Computed values

wurtzite beryllia [P6_3mc], (10-10)-oriented surface, d_slab = 9.3 Å
functional: DFT (PBEsol)
E_surf: 1.52 J/m^2

Al3 As2 Y2 [C2/m], (001)-oriented surface, d_slab = 14.0 Å
functional: DFT-LDA
remark: doubtful: it includes the strain energy of another functional's geometry
E_surf: 0.80 J/m^2

ordered Cd0.75Zn0.25Se [Cm], (010)-oriented surface, d_slab = 4.2 Å
functional: rSCAN
remark: doubtful: it includes the strain energy of another functional's geometry
E_surf: 0.28 J/m^2

BaSnGe2 [Cmcm], (001) surface, 10.4 Å film
functional: PET-MAD-S 1.6 (machine-learned potential)
E_surf: 0.30 J/m^2